First-principles data

PET-MAD-S 1.6 (machine-learned potential) run on Ge2Si3C3Sn2 (R3m) finished: elastic constant C44 = 63.75 GPa, Poisson's ratio (Hill average) = 0.248, Vickers hardness (empirical estimate) = 10.59 GPa
PET-MAD-S 1.6 (machine-learned potential) run on (010)-oriented Ca4PAsI2 surface (C2/m), 10.9 Å film finished: surface energy = 0.77 J/m²
HSE06@PBE run on Sn2HfS6 (C2/m), atomically thin sheet, 2 layers finished: ionization potential = 7.17 eV
r2SCAN run on (001)-oriented scheelite-type NaO4I surface (I41/a), 5.9 Å film finished: mean distance to the nearest neighbour = 1.879 Å, distance between the film's outermost nuclei = 4.948 Å, shortest distance between two atoms = 1.769 Å